Calculated properties

orthorhombic Ba1 P10 in Cmc2₁, Se_P, site 4a at 0 0.19 0.58 by r²SCAN with HSE06 band edges => zero-phonon transition energy for hole capture by the q = 0 defect 1.31 eV, Franck-Condon shift dFC for capture of a hole by a center of charge 0 0.64 eV, mean phonon energy Eph for capture of a hole by the 0 charge state 17 meV, HR factor S, lower limit (h⁺ capture, charge state 0) 38.8, ΔEb (classical, nonradiative hole capture, q = 0) 0.17 eV, free-to-bound emission peak (radiative hole capture, initial q = 0) 0.67 eV
orthorhombic Ga2 Sc1 in Imma, (103) facet, Sc-terminated, with 2 Ga beneath by r2SCAN => outward relaxation of surface Sc atoms relative to the slab center -0.38 Å
C14H6K2O18Tb2 in P-1, (01-1) surface, ending in H (out of HO) over half a plane of H, K, O, O (out of HO) and H, from the bulk band edges by r²SCAN+rVV10 (remark: 4f levels left out) => conduction band minimum below the vacuum level 2.55 eV
tetragonal Mn1 Se4 Zn3 in I-42m, (102) facet, Mn1 Se4 Zn3-terminated, with Mn1 Se4 Zn3 beneath, from the bulk band edges by r2SCAN => conduction band minimum below the vacuum level 3.94 eV
Zr₀.₇₅Sc₀.₂₅Ge₂ in Cmcm, disordered solid solution by r2SCAN => mean separation between nearest-neighbor zirconium and germanium atoms 2.90 Å, mean separation between nearest-neighbor scandium and germanium atoms 2.89 Å
hexagonal NaPO₃NH₃ (sodium hydrogen phosphoramidate) in P6₃, V_H, in equilibrium with the phases into which the crystal would decompose by r²SCAN with HSE06 band edges => defect formation enthalpy with the Fermi energy at midgap 1.22 eV
C24H22Na2O12P4 in P-1, (001) surface, ending in Na over O, from the bulk band edges by HSE06 => conduction band minimum below the vacuum level 1.71 eV
C49 TiSi2 in Cmcm, (001) surface, ending in TiSi2 over TiSi2 by r2SCAN => surface energy σ 1.64 J/m²
monoclinic La3 N1 O1 Se2 in C2/m, (010) facet, La3 N1 O1 Se2-terminated, with La3 N1 O1 Se2 beneath by r2SCAN => outward relaxation of surface N atoms relative to the slab center -0.23 Å, outward relaxation of surface O atoms relative to the slab center -0.31 Å
rhombohedral Bi3 Sb1 Te6 in R-3m, (0001) facet, terminated by 4 Te, with Bi₃Sb beneath, from the bulk band edges by r²SCAN+rVV10 => E_vac − E_VBM 5.03 eV
monoclinic Ge1 Na1 O5 Ta1 in C2/c, V_Ge⁰, Ge-rich by r2SCAN => E_form 9.07 eV
MoO3-II in P21/m, interstitial Cu by HSE06 => ε(3+/2+) − Ev 0.06 eV, Ec − ε(3+/2+) 3.49 eV, ε(2+/+) − Ev 2.12 eV, Ec − ε(2+/+) 1.43 eV, ε(+/0) − Ev 2.89 eV, Ec − ε(+/0) 0.65 eV
triclinic O10 Sr1 V4 in P-1, Vac_Sr⁰, Sr-rich by r²SCAN+U => E_form 7.70 eV
monoclinic Ge1 O6 Te2 in P2₁/c, Cr_Te, in the growth that favours it most by r²SCAN with HSE06 band edges => defect formation enthalpy with the Fermi energy at midgap 3.13 eV
ZrRhSn in P-62c, neutral Rh vacancy, site 2b at 0 0 0.25, Rh-rich by r2SCAN => E_form 2.13 eV
cubic As1 Mn1 Pd2 in Fm-3m, (100) facet, terminated by 2 Pd, with MnAs beneath and, on the other side, MnAs-terminated, with 2 Pd beneath by r2SCAN => average surface energy of the two slab faces 1.07 J/m², mean direction-averaged surface stress (tensile positive) 1.6 N/m